FeTi4(PO4)6 [P-1], at a temperature of 600 K
functional: r2SCAN+U
median heat-carrier MFP: 2.9 nm
median group velocity of heat-carrying phonons: 2.8 km/s
median heat-carrier lifetime: 1.1 ps

CaB4O6F2 [P-1], p-type carriers
functional: HSE06 + spin-orbit coupling
remark: The holes are so heavy that they may hop rather than move in bands, which the calculation assumes
Seebeck coefficient S at T = 600 K and doping concentration 1e+18 cm⁻³: 822 μV/K
Seebeck coefficient S at T = 600 K and doping concentration 1e+19 cm⁻³: 624 μV/K
Seebeck coefficient S at T = 600 K and doping concentration 1e+20 cm⁻³: 425 μV/K
Seebeck coefficient S at T = 600 K and doping concentration 1e+21 cm⁻³: 222 μV/K

FeSiP3O11 [R-3c], at a temperature of 600 K
functional: r2SCAN+U
median heat-carrier MFP: 11 nm
median group velocity of heat-carrying phonons: 3.2 km/s
median heat-carrier lifetime: 3.9 ps

BaCaAg2P2 [P-3m1], p-type carriers
functional: r2SCAN + spin-orbit coupling
remark: The undoped crystal's own electrons and holes change the coefficient by 10 μV/K or more up to 10¹⁹ per cm³ at 600 K and up to 10¹⁹ at 900 K, and the second set's often at heavier doping and lower temperature too. Those values hang on the gap, and on giving electrons and holes the same relaxation time. r2SCAN usually makes a gap too narrow. HSE06 gives these bands a gap of 0.56 eV
Seebeck coefficient S at T = 300 K and doping concentration 1e+18 cm⁻³: 360 μV/K
Seebeck coefficient S at T = 300 K and doping concentration 1e+19 cm⁻³: 188 μV/K
Seebeck coefficient S at T = 300 K and doping concentration 1e+20 cm⁻³: 60 μV/K

ScTi2N2 [Immm]
functional: DFT-r2SCAN
root-mean-square displacement of Sc along one axis at 0 K: 0.041 angstrom
root-mean-square displacement of Ti along one axis at 0 K: 0.038 angstrom
root-mean-square displacement of N along one axis at 0 K: 0.050 angstrom

PtSnS4 [P2/m]
functional: r2SCAN+rVV10
average Pt vibrational frequency ω_av: 152 cm⁻¹
average Sn vibrational frequency ω_av: 146 cm⁻¹
average S vibrational frequency ω_av: 279 cm⁻¹

Zr(AsO4)F [C2/m]
functional: DFT-r2SCAN
remark: without LO-TO splitting
highest-frequency Γ mode without LO–TO splitting: 955 cm⁻¹

Cu3VTe3S [R3m]
functional: r2SCAN + spin-orbit coupling
remark: The undoped crystal's own electrons and holes change the coefficient by 10 μV/K or more up to 10¹⁸ per cm³ at 600 K and up to 10¹⁹ at 900 K, and the second set's often at heavier doping and lower temperature too. Those values hang on the gap, and on giving electrons and holes the same relaxation time. r2SCAN usually makes a gap too narrow. HSE06 gives these bands a gap of 0.99 eV
carrier concentration n = p in the undoped material at 300 K: 9.4e+14 cm^-3
carrier concentration n = p in the undoped material at 600 K: 7e+17 cm^-3
carrier concentration n = p in the undoped material at 900 K: 9e+18 cm^-3